PET-OMAD-S (machine-learned potential) predicts that CaO (calcia) (+1.2% [110] uniaxial strain) has an E_strained − E_unstrained of 1.082 meV per atom and a uniaxial stress (tension positive) of 2.167 GPa.